Calculations on a surface Co atom (bonded to 9 Co, and to C of the adsorbate; 0.1 Å above the adsorbate-free surface's top heavy atom; one of 5 alike) beside the adsorbed product of the step Ru(dmbd)(CO)3 → Ru(dmbd)(CO)2* + CO* (dmbd = 2,3-dimethylbutadiene) on bare Co(0001) slab (at a coverage of 1.19/nm²) with r2SCAN ΔSCF on r2SCAN+rVV10 geometries (remark: its lab check passed, but had no case like this; its calibration, in a metal, may not carry over; the product may have lower forms; about the mean of a spin-split line) yield a core-level Co 2p3/2 binding energy (from the Fermi level, calibrated to one measured line) of 778.31 eV.